Simulation summary

HSE06 predicts that a (111) thin film of Ag3ZnIn8 (thickness of about 11 Å, with substitution of the outermost In by Sn) has a density of states within about 0.2 eV of the Fermi energy of 0.419 states/eV per atom.

HSE06 predicts that the (11-20) facet of Hf2ZrNbN3 in R3m (7.9 Å thick) has a density of states within about 0.2 eV of the Fermi energy of 0.371 states/eV per atom.

GAM gives a (001) thin film of NiPt (thickness of about 8 Å, with substitution of the outermost Ni by Fe) a density of states within about 0.2 eV of the Fermi energy of 0.913 states/eV per atom, a spin polarization near the Fermi level of -63.41 % and a maximum site-projected spin moment of 3.338 Bohr magnetons.

BEEF-vdW gives the (001) facet of Co2Cu2Al in I4/mmm (14.2 Å thick) a density of states within about 0.2 eV of the Fermi energy of 1.050 states/eV per atom, a spin polarization near the Fermi level of -66.96 % and a maximum site-projected spin moment of 0.827 Bohr magnetons.

rMS-RPBEl gives the (100) facet of SrIrBN in P4/nmm (16.9 Å thick) a density of states within about 0.2 eV of the Fermi energy of 0.478 states/eV per atom.

HSE12s gives a (001) thin film of Fe2Pd6Ag (slab thickness of about 8 Å, surface indexed in the ordered cell) a density of states within about 0.2 eV of the Fermi energy of 0.268 states/eV per atom, a spin polarization near the Fermi level of -18.75 % and a maximum site-projected spin moment of 3.672 Bohr magnetons.

PBEsol gives the (110) facet of CrMn2Al in P4/mmm (6.0 Å thick) (remark: doubtful) a density of states within about 0.2 eV of the Fermi energy of 0.857 states/eV per atom, a spin polarization near the Fermi level of -51.93 % and a maximum site-projected spin moment of 2.236 Bohr magnetons.

r2SCAN predicts that YNiGeSi in Cmcm has a density of states within about 0.2 eV of the Fermi energy of 0.338 states/eV per atom.

r2SCAN predicts that the (100) facet of BaMgPt2Al in I-4m2 (8.6 Å thick) (remark: doubtful) has a density of states within about 0.2 eV of the Fermi energy of 0.461 states/eV per atom.

r²SCAN+SOC predicts that Mg5Zr4 in I4/mmm has a density of states within about 0.2 eV of the Fermi energy of 0.611 states/eV per atom.

HSEsol+SOC gives the (001) surface of CaLa2Zn in Immm (18.4 Å film) a density of states within about 0.2 eV of the Fermi energy of 1.012 states/eV per atom.

PBEsol gives the (100) surface of LaPtGa3 in I4mm (4.3 Å film) a density of states within about 0.2 eV of the Fermi energy of 0.947 states/eV per atom.